When trigonal Cd2MgSe3 [P3m1] (ordered, space group P3m1, 17% unlike pairs) is calculated with PBE, the relative energy vs. the P3m1 ordering with 33% heteroatomic pairs is -0.567 meV/atom.
When trigonal ordered Ga0.5Al0.5N [P3m1] (ordered, space group P3m1, 50% unlike pairs) is calculated with PBE (remark: doubtful: it includes the strain energy of another functional's geometry), the relative energy vs. the P3m1 ordering with 33% heteroatomic pairs is 0.012 meV/atom.
We ran PBEsol on Cd3SeTe2 [P3m1] (P3m1 order with 17% unlike pairs) and found that its relative energy vs. the P3m1 ordering with 33% heteroatomic pairs is -1.132 meV/atom.
We ran PBEsol on trigonal ordered Sn0.25Si0.25Ge0.5 [P3m1] (ordered, space group P3m1, 17% unlike pairs) (remark: doubtful: it includes the strain energy of another functional's geometry) and found that its relative energy vs. the P3m1 ordering with 33% heteroatomic pairs is -0.304 meV/atom.